DFT results

Formula	Space group	Case	Theory	Result
Pd3S8	R-3	(21-31) facet	r²SCAN	γ_surf 0.39 J/m^2
Mo35N19Ta	Cm	-	r²SCAN	magnetic moment 0.00 μB per atom